Relaxed structures from a DFT study of an N vacancy near the interface of Al2O3 on Al0.25Ga0.75N(0001)

They can include metastable forms and reference structures, such as a clean host or a free molecule. Learned potentials proposed many of the starting structures, and made any amorphous part.

A periodic cell (Al71Ga56H4N74O79, charge +1), relaxed in HSE06:
284
Lattice="11.4785 0 0 -0.4415 11.47 0 -0.3357 -0.4538 23.5157" pbc="T T T"
N 3.487 0.888 0.02
N 5.574 3.179 0.054
N 2.528 3.999 0.12
N 10.944 4.796 0.114
N 7.838 5.495 0.078
N 0.799 10.095 0.071
N 0.353 1.685 0.207
N 8.72 2.4 0.159
N 4.709 6.29 0.207
N 6.917 8.594 0.194
N 6.532 0.165 0.324
N 1.731 7.084 0.305
N 10.035 7.845 0.334
N 3.944 9.333 0.255
N 9.111 10.923 0.333
Al 5.17 1.46 0.727
Ga 2.181 2.179 0.719
Ga 10.47 3.006 0.747
Ga 7.344 3.718 0.685
Ga 4.319 4.463 0.761
Ga 1.214 5.242 0.781
Ga 9.565 5.999 0.802
Ga 6.537 6.765 0.777
Al 3.497 7.58 0.829
Ga 0.341 8.365 0.836
Ga 2.564 10.629 0.753
Ga 10.95 11.344 0.806
Al 8.278 0.721 0.882
Ga 8.66 9.098 0.897
Al 5.663 9.839 0.858
N 5.164 1.393 2.677
N 2.147 2.174 2.703
N 10.512 2.973 2.708
N 7.392 3.726 2.692
N 4.308 4.492 2.728
N 6.515 6.8 2.74
N 3.4 7.564 2.738
N 2.545 10.67 2.722
N 8.236 0.683 2.764
N 1.233 5.303 2.767
N 9.606 6.014 2.765
N 0.387 8.308 2.808
N 8.721 9.09 2.82
N 5.653 9.891 2.75
N 10.944 11.371 2.754
Al 1.682 7.047 3.216
Al 6.497 0.185 3.337
Al 3.438 0.935 3.334
Ga 5.635 3.192 3.315
Ga 2.551 3.971 3.339
Ga 4.755 6.274 3.346
Ga 3.865 9.381 3.341
Ga 0.359 1.7 3.351
Ga 8.728 2.476 3.351
Ga 10.934 4.746 3.376
Ga 7.823 5.5 3.353
Ga 10.053 7.801 3.377
Ga 6.947 8.579 3.401
Ga 0.807 10.127 3.394
Ga 9.157 10.892 3.391
N 6.513 0.175 5.239
N 3.396 0.9 5.254
N 0.31 1.721 5.312
N 8.781 2.48 5.313
N 5.637 3.216 5.277
N 2.534 3.997 5.294
N 10.934 4.721 5.339
N 7.802 5.546 5.31
N 4.768 6.319 5.306
N 10.048 7.83 5.331
N 3.82 9.376 5.294
N 0.826 10.111 5.341
N 9.17 10.837 5.345
N 6.986 8.56 5.354
Ga 8.281 0.681 5.925
Ga 5.172 1.43 5.901
Al 10.501 2.955 5.949
Ga 7.409 3.732 5.918
Ga 4.318 4.503 5.895
Ga 9.592 6.024 5.928
Al 6.524 6.809 5.911
Ga 3.425 7.584 5.924
Al 8.73 9.089 5.933
Ga 5.633 9.867 5.915
Al 2.547 10.636 5.929
Ga 11.379 -0.078 5.967
Ga 2.089 2.192 5.95
Ga 1.214 5.239 5.971
Ga 0.328 8.344 5.958
N 5.157 1.446 7.849
N 4.267 4.496 7.83
N 6.526 6.807 7.794
N 8.753 9.097 7.825
N 2.564 10.61 7.823
N -0.058 -0.051 7.918
N 8.283 0.705 7.881
N 2.055 2.232 7.921
N 10.498 2.908 7.856
N 7.435 3.701 7.867
N 1.25 5.234 7.922
N 9.613 6.012 7.862
N 3.419 7.62 7.858
N 0.35 8.311 7.883
N 5.58 9.874 7.857
Ga 5.627 3.233 8.443
Ga 4.758 6.293 8.419
Ga 6.959 8.618 8.442
Ga 6.498 0.193 8.504
Ga 3.395 0.926 8.515
Al 0.328 1.691 8.549
Al 8.746 2.449 8.461
Al 2.576 3.969 8.486
Ga 10.895 4.718 8.514
Ga 7.834 5.522 8.472
Ga 1.676 7.054 8.527
Ga 10.048 7.79 8.514
Al 3.854 9.385 8.471
Ga 0.811 10.103 8.545
Ga 9.192 10.886 8.505
N 8.776 2.472 10.341
N 4.766 6.281 10.332
N 5.602 3.272 10.374
N 2.65 3.983 10.39
N 7.809 5.538 10.416
N 6.938 8.7 10.371
N 3.852 9.413 10.361
N 9.215 10.884 10.447
N 6.459 0.207 10.461
N 3.365 0.893 10.478
N 0.303 1.682 10.495
N 10.876 4.7 10.475
N 1.693 7.029 10.484
N 10.062 7.761 10.452
N 0.849 10.043 10.501
Ga 7.403 3.716 10.921
Ga 1.233 5.2 10.901
Ga 5.122 1.515 11.031
Al 10.456 2.932 11.048
Al 4.383 4.562 10.991
Ga 6.503 6.869 10.964
Ga 3.496 7.6 10.98
Ga 8.746 9.109 11.006
Al 5.593 9.91 10.991
Ga 8.28 0.69 11.059
Ga 2.082 2.231 11.074
Al 2.553 10.602 11.113
Ga -0.061 -0.183 11.19
Ga 9.535 6.012 11.178
Ga 0.338 8.257 11.156
H 8.319 0.712 12.597
O 7.335 3.365 12.749
O 1.158 4.993 12.724
O 6.607 7.355 12.723
O 5.329 9.91 12.727
O 4.737 2.024 12.844
O 4.74 4.763 12.752
O 3.883 7.48 12.775
O 9.078 8.957 12.823
O 10.404 2.98 12.869
O 2.591 10.784 12.904
O 1.877 2.432 12.99
O 9.006 6.112 13.007
O 0.241 7.872 13.048
O -0.237 10.725 12.989
Al 5.693 3.382 13.631
Al 8.165 7.648 13.563
Al 0.507 3.567 13.674
Al 5.329 8.298 13.698
Al 8.754 2.849 13.755
Al 4.001 6.041 13.801
Al 0.841 6.372 13.794
Al 4.163 10.739 13.838
Al 3.326 2.16 13.986
Al 10.581 9.192 13.954
Al 1.143 11.149 14.193
O 8.699 1.277 14.622
O -0.362 5.351 14.597
O 2.417 6.168 14.651
O 5.554 0.401 14.815
O 4.157 3.525 14.846
Al 9.336 5.704 14.797
O 6.975 8.563 14.755
O 5.113 6.783 14.914
O 4.25 9.308 14.867
O 3.113 0.677 14.987
O 9.602 7.6 14.988
O 0.45 0.795 15.073
O 6.703 2.91 15.082
O 9.03 3.955 15.054
O 0.749 9.641 15.123
O 9.486 10.194 15.117
Al 10.175 0.446 15.265
Al 7.055 1.082 15.436
O 0.845 3.35 15.405
O 7.529 5.853 15.533
Al 8.016 9.543 15.842
Al 6.518 7.24 16.009
Al 7.508 4.139 16.183
Al -0.115 4.742 16.333
Al 4.527 0.75 16.354
Al 2.364 6.347 16.422
O 7.282 11.011 16.409
Al 0.554 1.931 16.562
Al 4.356 3.856 16.589
Al 4.035 9.028 16.556
O 2.521 8.098 16.734
O 10.316 1.29 16.783
O 9.753 5.689 16.822
Al 0.992 9.102 16.773
O 0.746 6.144 16.865
Al 9.649 7.469 16.91
O 6.16 1.333 17.035
O 7.993 8.174 16.981
O 3.821 2.26 17.132
O 5.933 4.416 17.229
O 5.314 7.945 17.225
O 3.272 5.109 17.295
O 10.809 8.773 17.305
O 3.957 10.658 17.301
O -0.201 3.417 17.562
O 8.493 3.705 17.672
Al 7.169 0.284 17.93
O 1.515 1.335 18.009
Al 9.612 2.386 17.957
O 1.565 9.802 18.364
Al 9.081 5.244 18.563
O 8.49 1.102 18.653
Al 3.255 2.23 18.805
O 9.727 7.106 18.867
Al 5.065 7.585 18.946
Al 5.887 4.545 19.046
Al 10.283 9.215 18.973
Al 1.522 -0.086 19.103
O 5.903 10.705 19.09
O 2.106 3.591 19.231
Al 2.924 5.221 19.244
O 8.687 10.016 19.233
Al 4.085 10.569 19.212
O -0.632 10.927 19.185
Al 0.277 3.359 19.341
O 4.647 5.921 19.312
O 3.739 8.731 19.275
O 1.679 6.564 19.361
O 3.396 0.524 19.477
O 10.552 2.064 19.487
O 4.783 3.195 19.531
O 10.637 4.837 19.523
Al 1.941 8.367 19.528
Al 9.845 0.393 19.57
O 7.523 5.118 19.579
Al -0.186 6.575 19.7
Al 7.106 9.605 19.731
O 6.486 8.016 19.818
O 0.113 8.432 19.962
O 1.581 -0.348 21.024
O 6.703 1.996 21.234
O 0.54 3.52 21.228
O 3.036 5.042 21.181
O 3.981 10.531 21.195
O 9.285 0.528 21.298
O 3.405 2.201 21.437
Al 5.217 2.854 21.405
O 5.785 4.675 21.434
O 2.04 8.583 21.353
Al 3.181 0.374 21.542
O 8.921 3.765 21.485
Al 7.579 5.042 21.509
O 10.813 6.292 21.468
O 7.228 9.673 21.504
O 8.009 6.839 21.616
O 4.816 7.557 21.611
O 10.019 9.195 21.639
Al 0.468 9.517 21.623
Al 2.236 3.552 21.74
Al 10.581 4.465 21.693
Al 8.322 2.036 21.774
Al 4.464 5.81 21.847
Al 6.616 7.991 21.756
Al 3.665 8.923 21.895
Al 9.619 7.459 22.016
Al 8.74 10.393 22.025
H 0.01 1.21 22.703
H 6.224 -0.307 22.815
H 1.365 6.657 22.8

A periodic cell (Al71Ga56H4N74O79, net moment 1 μB), relaxed in HSE06:
284
Lattice="11.4785 0 0 -0.4415 11.47 0 -0.3357 -0.4538 23.5157" pbc="T T T"
N 3.493 0.896 0.022
N 5.581 3.185 0.046
N 2.53 4.01 0.131
N 10.964 4.8 0.13
N 7.852 5.496 0.069
N 0.808 10.091 0.075
N 0.364 1.684 0.216
N 8.733 2.404 0.16
N 4.726 6.291 0.189
N 6.931 8.599 0.184
N 3.96 9.348 0.238
N 6.543 0.176 0.319
N 1.748 7.089 0.287
N 10.055 7.846 0.337
N 9.123 10.926 0.333
Al 5.177 1.465 0.732
Ga 2.187 2.189 0.738
Ga 7.353 3.722 0.691
Ga 10.484 3.008 0.761
Ga 4.325 4.471 0.768
Ga 1.231 5.269 0.823
Ga 9.576 6.001 0.813
Ga 6.549 6.768 0.774
Al 3.514 7.588 0.81
Ga 2.572 10.632 0.76
Ga 10.964 11.34 0.82
Al 8.291 0.724 0.886
Ga 0.368 8.354 0.865
Ga 8.675 9.098 0.901
Al 5.677 9.847 0.853
N 5.167 1.398 2.677
N 2.15 2.189 2.716
N 10.521 2.973 2.713
N 7.394 3.727 2.691
N 4.31 4.498 2.728
N 6.536 6.803 2.727
N 3.453 7.586 2.687
N 5.677 9.903 2.738
N 2.549 10.677 2.722
N 8.248 0.686 2.763
N 1.249 5.343 2.8
N 9.613 6.011 2.764
N 0.415 8.293 2.825
N 8.736 9.09 2.816
N 10.957 11.363 2.765
Al 6.506 0.192 3.339
Al 3.436 0.942 3.343
Ga 5.631 3.199 3.323
Ga 4.772 6.286 3.342
Al 1.766 7.084 3.348
Ga 3.887 9.393 3.336
Ga 0.364 1.696 3.365
Ga 8.734 2.479 3.358
Ga 2.545 3.997 3.371
Ga 10.946 4.751 3.394
Ga 7.831 5.502 3.359
Ga 10.069 7.797 3.389
Ga 6.959 8.583 3.401
Ga 0.817 10.107 3.419
Ga 9.166 10.889 3.398
N 6.516 0.189 5.239
N 3.374 0.912 5.26
N 0.301 1.697 5.322
N 8.761 2.467 5.316
N 5.613 3.219 5.281
N 2.484 4.05 5.322
N 10.867 4.668 5.339
N 7.789 5.537 5.311
N 4.799 6.314 5.294
N 10 7.82 5.331
N 3.86 9.431 5.281
N 9.167 10.832 5.35
N 6.982 8.565 5.352
N 0.824 10.044 5.362
Ga 3.379 7.595 5.796
Ga 8.277 0.675 5.927
Ga 5.158 1.429 5.898
Ga 7.392 3.728 5.916
Ga 4.29 4.524 5.891
Ga 9.577 6.009 5.925
Al 6.521 6.81 5.907
Al 8.725 9.082 5.933
Ga 5.636 9.877 5.911
Al 2.539 10.626 5.921
Ga 2.071 2.223 5.952
Al 10.481 2.929 5.953
Ga 1.109 5.343 5.991
Ga 0.339 8.186 5.96
Ga 10.951 11.349 5.968
N 5.148 1.443 7.85
N 4.254 4.494 7.831
N 6.518 6.807 7.794
N 3.396 7.615 7.8
N 8.743 9.093 7.829
N 2.555 10.606 7.82
N -0.065 -0.06 7.923
N 8.274 0.698 7.886
N 2.046 2.226 7.927
N 10.483 2.894 7.865
N 7.423 3.695 7.87
N 9.6 6.003 7.868
N 0.334 8.307 7.906
N 5.575 9.872 7.858
N 1.227 5.211 7.969
Ga 5.612 3.235 8.435
Ga 4.731 6.306 8.387
Ga 6.949 8.616 8.436
Al 3.84 9.366 8.441
Ga 6.487 0.188 8.499
Ga 3.385 0.918 8.505
Al 0.319 1.683 8.544
Al 8.733 2.442 8.462
Al 2.56 3.965 8.483
Ga 10.881 4.707 8.52
Ga 7.821 5.519 8.467
Ga 1.668 7.044 8.51
Ga 10.041 7.783 8.511
Ga 0.802 10.089 8.533
Ga 9.186 10.88 8.501
N 8.765 2.466 10.345
N 4.754 6.281 10.316
N 3.842 9.405 10.347
N 5.594 3.269 10.373
N 2.645 3.975 10.395
N 7.796 5.535 10.417
N 6.929 8.697 10.37
N 9.206 10.88 10.449
N 6.449 0.203 10.46
N 3.359 0.887 10.476
N 0.295 1.677 10.497
N 10.859 4.693 10.488
N 1.687 7.024 10.484
N 10.05 7.754 10.457
N 0.842 10.04 10.501
Ga 7.394 3.713 10.915
Ga 1.223 5.194 10.887
Ga 5.114 1.512 11.022
Al 10.447 2.925 11.046
Al 4.375 4.563 10.978
Ga 6.489 6.867 10.952
Ga 3.486 7.595 10.968
Ga 8.737 9.104 11
Al 5.58 9.904 10.977
Ga 8.269 0.683 11.056
Ga 2.077 2.225 11.065
Ga 0.331 8.251 11.142
Al 2.547 10.595 11.102
Ga -0.066 -0.189 11.182
Ga 9.524 6.006 11.175
H 8.301 0.707 12.596
O 7.333 3.366 12.749
O 4.736 4.762 12.745
O 1.15 4.986 12.72
O 6.597 7.35 12.718
O 5.319 9.906 12.719
O 4.736 2.02 12.844
O 3.877 7.478 12.769
O 9.067 8.957 12.822
O 10.402 2.971 12.872
O 2.587 10.783 12.901
O 1.875 2.423 12.99
O 8.997 6.111 13.011
O 0.233 7.871 13.046
O -0.244 10.723 12.99
Al 5.691 3.382 13.624
Al 8.155 7.646 13.554
Al 0.511 3.555 13.664
Al 5.321 8.295 13.688
Al 8.753 2.852 13.752
Al 3.995 6.039 13.794
Al 0.835 6.368 13.782
Al 4.159 10.739 13.832
Al 10.575 9.189 13.943
Al 3.326 2.159 13.982
Al 1.14 11.147 14.184
O 8.698 1.279 14.621
O -0.367 5.361 14.601
O 2.412 6.168 14.646
O 5.555 0.396 14.813
O 4.155 3.527 14.844
Al 9.332 5.708 14.797
O 6.969 8.561 14.751
O 5.106 6.781 14.911
O 4.247 9.308 14.864
O 3.115 0.678 14.986
O 9.594 7.604 14.989
O 0.45 0.797 15.065
O 6.698 2.911 15.082
O 9.026 3.958 15.052
O 0.753 9.644 15.123
O 9.485 10.195 15.113
Al 10.176 0.446 15.258
Al 7.054 1.082 15.431
O 0.843 3.351 15.398
O 7.523 5.852 15.536
Al 8.016 9.539 15.834
Al 6.513 7.24 16.005
Al 7.506 4.138 16.184
Al -0.116 4.741 16.328
Al 4.526 0.75 16.351
Al 2.363 6.345 16.417
O 7.283 11.008 16.403
Al 0.555 1.93 16.556
Al 4.362 3.857 16.587
Al 4.034 9.028 16.553
O 2.52 8.098 16.731
O 10.317 1.285 16.778
O 9.751 5.694 16.821
Al 0.994 9.107 16.771
O 0.75 6.134 16.875
Al 9.646 7.474 16.91
O 6.162 1.331 17.032
O 7.989 8.176 16.979
O 3.826 2.262 17.132
O 5.938 4.412 17.236
O 5.312 7.945 17.223
O 3.28 5.114 17.289
O 10.812 8.776 17.302
O 3.959 10.659 17.298
O -0.202 3.412 17.553
O 8.498 3.703 17.669
Al 7.175 0.283 17.925
O 1.515 1.329 17.998
Al 9.619 2.385 17.952
O 1.569 9.804 18.362
O 8.496 1.102 18.648
Al 9.088 5.245 18.559
Al 3.265 2.236 18.808
O 9.731 7.116 18.864
Al 5.07 7.587 18.947
Al 10.287 9.211 18.976
Al 1.527 -0.083 19.101
Al 5.894 4.545 19.058
O 5.908 10.706 19.085
O 2.108 3.594 19.213
Al 2.928 5.222 19.242
O 8.691 10.019 19.223
Al 4.088 10.575 19.211
O -0.627 10.926 19.187
Al 0.279 3.367 19.336
O 4.652 5.923 19.31
O 3.745 8.736 19.269
O 1.689 6.566 19.36
O 3.397 0.529 19.469
O 10.559 2.066 19.483
O 4.788 3.194 19.533
O 10.649 4.846 19.499
Al 1.945 8.369 19.527
Al 9.851 0.394 19.568
O 7.536 5.119 19.578
Al -0.181 6.575 19.694
Al 7.114 9.608 19.727
O 6.496 8.018 19.81
O 0.12 8.43 19.96
O 1.587 -0.345 21.024
O 6.718 2.008 21.23
O 0.55 3.53 21.222
O 3.046 5.039 21.174
O 3.986 10.542 21.185
O 9.292 0.529 21.295
O 2.051 8.592 21.346
O 3.405 2.206 21.436
Al 5.226 2.857 21.42
O 5.799 4.678 21.416
O 8.943 3.768 21.485
Al 7.596 5.044 21.515
O 10.819 6.287 21.462
O 7.239 9.677 21.498
Al 3.182 0.381 21.552
O 8.023 6.844 21.611
O 4.826 7.562 21.597
O 10.027 9.197 21.634
Al 0.478 9.52 21.634
Al 10.599 4.466 21.724
Al 8.335 2.041 21.78
Al 2.241 3.559 21.759
Al 4.475 5.813 21.836
Al 6.629 7.994 21.756
Al 3.676 8.932 21.889
Al 9.634 7.46 22.024
Al 8.751 10.396 22.028
H 0.025 1.205 22.712
H 6.236 -0.29 22.81
H 1.363 6.651 22.785

A periodic cell (Al71Ga56H4N74O79, charge -1), relaxed in HSE06:
284
Lattice="11.4785 0 0 -0.4415 11.47 0 -0.3357 -0.4538 23.5157" pbc="T T T"
N 3.498 0.902 0.025
N 5.588 3.188 0.039
N 2.535 4.015 0.137
N 10.981 4.801 0.144
N 7.865 5.496 0.062
N 0.817 10.087 0.077
N 0.374 1.682 0.226
N 8.745 2.407 0.162
N 4.744 6.287 0.164
N 6.943 8.602 0.177
N 3.975 9.364 0.218
N 6.555 0.184 0.315
N 1.763 7.092 0.271
N 10.07 7.846 0.339
N 9.134 10.928 0.334
Al 5.183 1.468 0.739
Ga 7.362 3.724 0.697
Ga 2.194 2.197 0.757
Ga 10.497 3.009 0.777
Ga 4.331 4.477 0.771
Ga 9.588 6.003 0.825
Ga 6.56 6.77 0.771
Al 3.535 7.595 0.78
Al 5.689 9.852 0.85
Ga 2.58 10.633 0.767
Ga 10.977 11.335 0.836
Al 8.302 0.726 0.893
Ga 1.248 5.286 0.855
Ga 0.39 8.345 0.89
Ga 8.689 9.096 0.907
N 3.513 7.605 2.626
N 5.17 1.401 2.678
N 2.154 2.2 2.729
N 10.53 2.974 2.721
N 7.398 3.726 2.692
N 4.313 4.501 2.725
N 6.558 6.804 2.717
N 5.697 9.913 2.728
N 2.553 10.68 2.722
N 8.257 0.689 2.766
N 1.265 5.368 2.817
N 9.622 6.009 2.767
N 0.442 8.277 2.838
N 8.749 9.09 2.815
N 10.968 11.356 2.777
Al 6.513 0.196 3.344
Ga 5.629 3.204 3.331
Ga 4.788 6.295 3.337
Ga 3.904 9.397 3.33
Al 3.434 0.943 3.352
Ga 0.369 1.692 3.38
Ga 8.741 2.482 3.368
Ga 2.542 4.019 3.399
Ga 10.963 4.758 3.412
Ga 7.841 5.503 3.367
Al 1.862 7.114 3.43
Ga 10.088 7.795 3.404
Ga 6.97 8.585 3.402
Ga 0.826 10.083 3.446
Ga 9.173 10.886 3.408
N 6.515 0.194 5.242
N 3.357 0.917 5.267
N 0.294 1.68 5.334
N 8.746 2.458 5.323
N 5.597 3.216 5.285
N 2.449 4.086 5.346
N 10.83 4.638 5.343
N 7.78 5.527 5.314
N 4.832 6.302 5.283
N 9.948 7.814 5.333
N 3.876 9.459 5.269
N 6.973 8.568 5.351
N 0.816 9.992 5.384
N 9.162 10.829 5.357
Ga 3.317 7.575 5.651
Ga 8.272 0.671 5.93
Ga 5.144 1.425 5.897
Ga 7.377 3.724 5.916
Ga 4.269 4.54 5.886
Ga 9.563 5.998 5.925
Al 6.519 6.809 5.905
Al 8.711 9.08 5.937
Ga 5.628 9.877 5.908
Al 2.528 10.608 5.917
Ga 2.057 2.247 5.954
Al 10.469 2.915 5.958
Ga 1.024 5.446 6.029
Ga 0.316 8.037 6.002
Ga -0.519 11.316 5.972
N 4.241 4.491 7.833
N 6.506 6.805 7.797
N 3.365 7.607 7.755
N 8.726 9.092 7.838
N 2.541 10.603 7.822
N -0.078 -0.062 7.93
N 8.261 0.692 7.893
N 5.137 1.44 7.852
N 2.035 2.22 7.935
N 10.467 2.885 7.874
N 7.41 3.69 7.875
N 9.583 5.998 7.877
N 5.561 9.868 7.859
N 1.205 5.191 8.024
N 0.306 8.314 7.953
Ga 5.596 3.235 8.43
Ga 4.701 6.317 8.359
Ga 6.934 8.613 8.433
Al 3.819 9.345 8.415
Ga 6.473 0.182 8.494
Ga 3.373 0.91 8.497
Al 0.308 1.679 8.542
Al 8.719 2.436 8.464
Al 2.546 3.96 8.485
Ga 10.864 4.699 8.529
Ga 7.804 5.517 8.466
Ga 1.652 7.039 8.501
Ga 10.022 7.78 8.521
Ga 0.788 10.084 8.533
Ga 9.175 10.876 8.501
N 4.739 6.281 10.304
N 3.829 9.397 10.336
N 8.752 2.459 10.351
N 5.584 3.265 10.374
N 2.64 3.966 10.405
N 7.781 5.532 10.421
N 6.915 8.695 10.371
N 6.436 0.199 10.459
N 3.351 0.881 10.477
N 0.284 1.675 10.502
N 10.838 4.688 10.503
N 1.675 7.021 10.495
N 10.03 7.749 10.472
N 0.832 10.041 10.511
N 9.194 10.878 10.454
Ga 7.382 3.71 10.911
Ga 1.211 5.188 10.873
Ga 6.471 6.865 10.943
Ga 5.103 1.509 11.015
Al 10.435 2.92 11.046
Al 4.366 4.563 10.97
Ga 3.471 7.59 10.961
Ga 8.722 9.102 11
Al 5.562 9.899 10.966
Ga 8.254 0.676 11.056
Ga 2.071 2.219 11.058
Ga 0.32 8.248 11.133
Al 2.538 10.59 11.097
Ga -0.076 -0.191 11.18
Ga 9.508 6.001 11.178
H 8.278 0.702 12.598
O 4.73 4.761 12.743
O 1.138 4.977 12.717
O 6.584 7.347 12.716
O 5.306 9.903 12.714
O 4.736 2.017 12.847
O 7.328 3.369 12.752
O 3.869 7.477 12.767
O 9.05 8.96 12.827
O 10.397 2.963 12.878
O 2.58 10.784 12.902
O 1.873 2.413 12.992
O 8.982 6.111 13.019
O -0.257 10.723 12.995
O 0.22 7.872 13.05
Al 8.14 7.644 13.549
Al 5.686 3.383 13.619
Al 0.514 3.541 13.654
Al 5.309 8.294 13.681
Al 8.75 2.855 13.751
Al 3.987 6.037 13.789
Al 0.827 6.365 13.772
Al 4.154 10.738 13.828
Al 10.564 9.186 13.937
Al 3.326 2.157 13.98
Al 1.135 11.145 14.178
O 8.694 1.283 14.623
O -0.375 5.376 14.609
O 2.402 6.167 14.643
O 5.554 0.393 14.813
O 4.152 3.527 14.845
Al 9.325 5.715 14.8
O 6.959 8.559 14.751
O 5.096 6.778 14.912
O 4.241 9.308 14.864
O 3.114 0.68 14.989
O 9.582 7.61 14.994
O 0.448 0.8 15.06
O 6.691 2.912 15.085
O 9.02 3.961 15.053
O 0.755 9.65 15.126
O 9.482 10.196 15.114
Al 10.174 0.447 15.251
Al 7.051 1.083 15.429
O 0.836 3.353 15.391
O 7.515 5.852 15.543
Al 8.013 9.536 15.829
Al 6.503 7.24 16.003
Al 7.503 4.137 16.187
Al 4.524 0.75 16.349
Al -0.12 4.742 16.323
Al 2.36 6.343 16.414
O 7.28 11.006 16.398
Al 0.553 1.929 16.55
Al 4.366 3.858 16.588
Al 4.029 9.027 16.553
O 2.515 8.096 16.729
O 10.315 1.282 16.773
O 9.746 5.699 16.821
Al 0.993 9.112 16.771
O 0.754 6.121 16.888
Al 9.64 7.48 16.913
O 6.163 1.328 17.032
O 7.982 8.179 16.98
O 3.83 2.263 17.134
O 5.94 4.409 17.246
O 5.307 7.944 17.222
O 3.288 5.119 17.285
O 10.812 8.777 17.302
O 3.96 10.659 17.296
O -0.204 3.408 17.545
O 8.501 3.702 17.666
Al 7.18 0.281 17.922
Al 9.623 2.385 17.948
O 1.51 1.323 17.986
O 1.571 9.806 18.36
O 8.5 1.102 18.645
Al 9.092 5.246 18.556
Al 3.278 2.242 18.814
O 9.732 7.125 18.863
Al 5.074 7.59 18.95
Al 10.289 9.209 18.981
Al 1.531 -0.08 19.099
Al 5.901 4.544 19.073
O 5.912 10.707 19.082
O 2.109 3.596 19.196
Al 2.931 5.222 19.239
O 8.694 10.023 19.212
Al 4.089 10.581 19.21
O -0.623 10.925 19.19
Al 0.281 3.373 19.332
O 4.656 5.925 19.31
O 3.749 8.74 19.265
O 1.697 6.569 19.361
O 3.396 0.533 19.46
O 10.564 2.067 19.479
O 4.793 3.19 19.535
O 10.659 4.853 19.476
Al 1.948 8.372 19.526
Al 9.855 0.394 19.567
O 7.548 5.12 19.576
Al -0.177 6.574 19.69
Al 7.12 9.61 19.724
O 6.506 8.019 19.803
O 0.126 8.426 19.957
O 1.591 -0.341 21.024
O 6.733 2.015 21.227
O 0.558 3.539 21.216
O 3.055 5.034 21.165
O 3.99 10.553 21.174
O 9.299 0.529 21.293
O 2.059 8.601 21.339
O 3.406 2.209 21.432
Al 5.236 2.855 21.434
O 5.813 4.678 21.396
O 8.961 3.77 21.485
Al 7.612 5.046 21.521
O 10.822 6.282 21.457
O 7.248 9.68 21.492
Al 3.182 0.386 21.563
O 8.035 6.848 21.606
O 4.834 7.567 21.582
O 10.034 9.198 21.628
Al 0.486 9.522 21.644
Al 8.347 2.044 21.787
Al 2.246 3.564 21.772
Al 10.613 4.466 21.752
Al 4.487 5.813 21.82
Al 6.64 7.996 21.757
Al 3.686 8.942 21.879
Al 9.646 7.459 22.03
Al 8.759 10.397 22.034
H 0.036 1.201 22.723
H 6.248 -0.275 22.808
H 1.355 6.644 22.77
